First-principles data

PET-MAD-S 1.6 (machine-learned potential) run on monoclinic Ru₂CSi (P2₁) finished: enthalpy of formation = 0.08 eV atom⁻¹
DFT (LDA) run on trigonal ordered In₀.₁₂₅Ga₀.₈₇₅N (P3m1), neutral V_N center (site 3 of 8), simulation box of 48 atoms finished: average outward displacement of the defect's nearest neighbors = -0.058 Å, largest displacement magnitude among host-lattice atoms = 0.117 Å
DFT-PBE run on K2AgSbCl6 (Fm-3m) finished: highest Gamma-point phonon wavenumber of the calculated cell = 266.9 cm-1
SevenNet-0 (machine-learned potential) run on Pd4SeS7 (R3) finished: enthalpy of formation = -0.21 eV atom⁻¹